1. VRbPS₅ in C2/m: r²SCAN+rVV10 magnetic moment per atom 0.12 μ_B/atom
2. Cu6Zn6Sn in Immm: DFT (r2SCAN) formation energy per atom -0.03 eV atom⁻¹